Calculated properties

At the BEEF-vdW level, AlGa₂ZnCa (space group I4̄m2, no. 119) (-1.5% (001) biaxial strain) shows a density of states within about 0.2 eV of the Fermi level of 0.210 states/eV per atom, an energy relative to the unstrained cell of 3.640 meV/atom and a mean in-plane stress, positive in tension of -1.798 GPa.
According to HSE06, Hf₃C₂ (space group R3̄m, no. 166) (remark: doubtful: it includes the strain energy of another functional's geometry) has a formation energy of -0.89 eV/atom.
According to PET-OMat-S (machine-learned potential), AlIn₆As₇ (space group R3m, no. 160) has a shear modulus (Hill average) of 26.94 GPa, a Young's modulus (Hill average) of 68.50 GPa, an elastic constant C11 of 90.40 GPa, an elastic constant C12 of 31.15 GPa, an elastic constant C13 of 26.69 GPa and an elastic constant C33 of 99.41 GPa.
According to HSEsol, InPd₂Sr (space group P6₃/mmc, no. 194) ([112̄0] axis strained uniaxially by +0.5%) has a computed band gap of 0.00 eV.
At the PET-OMat-S (machine-learned potential) level, CrMoV₂ (space group F4̄3m, no. 216) (-1.5% (001) biaxial strain) shows a volume of 13.2 Å³/atom.
According to LDA, Al₄Sr₂BaO₉ (space group R3̄m, no. 166) (remark: doubtful: it includes the strain energy of another functional's geometry) has a formation energy of -3.22 eV/atom.
At the MS1 level, Ag₃V (space group Pm3̄m, no. 221) (using the VPd₃ cell parameters) shows a computed band gap of 0.00 eV.
According to LDA, MnSr₂O₃ (space group Immm, no. 71) (using the Sr₂CuO₃ cell parameters) has a net magnetic moment of 0.55 μB/atom.
According to r2SCAN, Sc3Zr2TiCo6 (space group Cmmm) (+2.4% biaxial strain in the (001) plane) (remark: doubtful) has a density of states within about 0.4 eV of the Fermi level of 0.427 states/eV per atom, a spin polarisation near the Fermi level of 46.09 %, a largest spin moment on one atom of 1.338 μB, an energy relative to the unstrained cell of 13.94 meV/atom and a mean in-plane stress, positive in tension of 5.774 GPa.
According to PET-MAD-S 1.6 (machine-learned potential), Al₂GaScN₄ (space group P4̄2m, no. 111) has a lowest optical phonon at the zone centre (negative if imaginary) of 219.5 cm⁻¹, a mean lattice thermal conductivity at 300 K of 79.19 W/(m K), a lattice thermal conductivity across the c axis at 300 K of 79.71 W/(m K), a lattice thermal conductivity along the c axis at 300 K of 78.15 W/(m K) and a mean lattice thermal conductivity at 300 K with a single isotope of each element of 81.35 W/(m K).
According to HSE06, MgCaPH (space group R3̄m, no. 166) (+2% (112̄0) biaxial strain) has a computed band gap of 2.09 eV.
According to PBEsol, ZnNi₃Ag₂ (space group P4/mmm, no. 123) has a formation energy of 0.09 eV/atom.
At the PBEsol level, LiNaKAs (space group R3m, no. 160) shows a lattice constant a of 4.691 Å, a lattice constant c of 17.39 Å, a density of 2.163 g/cm³ and a mean distance to the nearest neighbour of 2.901 Å.
According to r2SCAN, Al₄Re₃MnY₂C₂ (space group Fmmm, no. 69) (using the Y₂MnFe₃Al₄C₂ cell parameters) has a computed band gap of 0.00 eV.
At the MACE-MPA-0 (machine-learned potential) level, Pb3ZnSeTe3 (space group Cm) shows a lowest optical phonon at the zone centre (negative if imaginary) of 26.03 cm⁻¹.
According to r2SCAN, Au2CrO2 (space group P-3m1) (-0.5% biaxial strain in the (0001) plane) (remark: doubtful) has a density of states within about 0.2 eV of the Fermi level of 0.367 states/eV per atom.